Crystal & Case & Theory & C$_Q$(⁶⁷Zn) [MHz] & Voronoi spin population of the atom [electrons] \\
\hline
wurtzite ZnO & Ag-for-Zn substitution neighboring a N-for-O substitution (AgZn–NO), charge +2, spin 1, about Cs symmetry, nucleus: Zn with 4 O at 1.92 to 2.11 Å, 2.89 Å from the atom with the most spin, mean of 2 alike & DD-PBE0 on HSE06 geometries & 40.8 & 0.014 \\